Calculated properties

rhombohedral InGaS2 [No. 160], -1% isotropic strain within the (0001) plane / PBE+D3(BJ) / lattice parameter a 3.686 Å / c lattice constant 23.77 Å / mass density 4.431 g/cm³ / mean distance to the closest neighbouring atom 2.432 Å / shortest Ga–X distance (X in the first shell) 2.369 Å / longest Ga bond length in the first coordination shell 2.624 Å
orthorhombic ZnCdCu2F8 [No. 66] / SevenNet-0 (machine-learned potential) / V/N 12.0 A^3/atom